NaHTeOF6 (P1)
functional: r2SCAN+rVV10
atomic volume: 14 Å³/atom